We ran PBEsol on orthorhombic ordered In0.8Al0.2P0.8Sb0.2 [No. 44] (biaxially strained by +3% in the (001) plane) and found that its median photon energy hν for optical transitions is 3.597 eV, its E_strain is 11.69 meV per atom and its direction-averaged in-plane stress σip (positive for tension) is 2.348 GPa.
We ran r2SCAN+D3(BJ) on monoclinic SiSSe [No. 14] (under uniaxial strain of +2% in the [001] direction, other dimensions fixed) and found that its median photon energy hν for optical transitions is 6.862 eV, its E_strain is 1.882 meV per atom and its σ (uniaxial, tension positive) is 1.256 GPa.
We ran HSE06+BSE on rhombohedral CaBiO3 [No. 148] and found that its median photon energy hν for optical transitions is 4.693 eV.
When trigonal Sr3PbHf2O9 [No. 164] is calculated with r²SCAN, the median photon energy hν for optical transitions is 8.431 eV.
We ran TASK on Föppl-structure LiO (under uniaxial strain of +1.5% in the [1-100] direction, other dimensions fixed) and found that its median photon energy hν for optical transitions is 12.63 eV.
We ran r²SCAN on monoclinic YBiCu2Te4 [No. 10] and found that its median photon energy hν for optical transitions is 3.129 eV.
When tetragonal Ba2Li2STeF2 [No. 99] is calculated with rev-vdW-DF2, the median photon energy hν for optical transitions is 5.850 eV.
We ran EV93 on SrAu2GeS4 [I222] and found that its median photon energy hν for optical transitions is 5.524 eV.
We ran rev-vdW-DF2 on monoclinic GeH4 [No. 15] and found that its median photon energy hν for optical transitions is 5.139 eV and its total-energy difference E − E_P212121 is 122.6 meV per atom.
When monoclinic ordered In2SSe1.5Te0.5 [No. 6] (at a pressure of 3 GPa) is calculated with r2SCAN+D3(BJ), the median photon energy hν for optical transitions is 4.378 eV.
We ran LAK on tetragonal ordered GeS0.4Se0.2Te0.4 [No. 107] and found that its median photon energy hν for optical transitions is 1.837 eV.
When tetragonal CdAs2 [No. 98] (biaxially strained by +2% in the (110) plane) is calculated with mBEEF, the median photon energy hν for optical transitions is 3.237 eV, the E_strain is 4.989 meV per atom and the direction-averaged in-plane stress σip (positive for tension) is 1.751 GPa.
We ran PBEsol on orthorhombic Ca4GaTaO8 [No. 65] and found that its median photon energy hν for optical transitions is 7.806 eV.
We ran PBEsol on tetragonal Fr2NiH4 [No. 139] (at a pressure of 1.5 GPa) and found that its median photon energy hν for optical transitions is 6.438 eV.
We ran v2-sregTM on c-BN and found that its median photon energy hν for optical transitions is 12.65 eV.
When K2NiF4-type Ba2ZrO4 (+3% axial strain in the [001] direction) is calculated with PBEsol, the median photon energy hν for optical transitions is 7.938 eV, the E_strain is 6.853 meV per atom and the σ (uniaxial, tension positive) is 4.431 GPa.